When CsYSn2O6 [I-42m] is calculated with DFT-PBE, the calculated direct gap Eg,dir is 0.476 eV.

When AlAs3Ga2 [No. 156] is calculated with GFN1-xTB (tight binding), the atomic volume is 23 A^3/atom.